DFT results

Within DFT (PBE), an indium atom occupying a germanium lattice site in a sheet of Al₂PbGeI₂ (1 in 4) (remark: doubtful) is found to have a substitution energy of 0.06 eV.

Tin on a lattice site in fcc aluminum (1 in 27) was studied in r2SCAN meta-GGA (remark: doubtful), where its substitution energy equals 1.25 eV.

Within rev-vdW-DF2, an iodine atom occupying a sulfur lattice site (site 3 of 4) in GeSb₂S₄ [R3m, #160] (1 in 16) is found to have a substitution energy of 1.18 eV.

Within PET-OMat-S (machine-learned potential), a zirconium atom occupying an yttrium lattice site in YSc₂AlN₄ [P2/m, #10] (1 in 4) is found to have a substitution energy of -0.97 eV.